First-principles data

| compound | space group | method | result |
|---|---|---|---|
| Sc6InBi | P4/mmm | r2SCAN meta-GGA | states at the Fermi level 0.68 per eV per atom |
| Pd9Sb2Te | P4/mmm | r2SCAN meta-GGA | volume 16.5 Å³/atom |
| Ta4NiGa | P4/mcc | r2SCAN meta-GGA | volume 16.2 Å³/atom |
| Rb3MnH8 | P63mc | r2SCAN meta-GGA | electron density of states mass 15 m_e; effective density of conduction states at 300 K 1.4e+21 per cm³; distance to the next conduction band of its spin 0.00 eV; distance to the conduction bottom of the other spin 0.69 eV; hole mass 4.2 m_e; hole density of states mass 9.6 m_e |